InGaSe2 (P-3m1), sheet, 1 layer
functional: HSE06@PBE
remark: doubtful
ionization potential (IP): 6.5 eV

MgCd2Zn2Te5(11-20) (R3m), 6.7 Å film
functional: DFT (PBEsol)
ionization potential (IP): 5.3 eV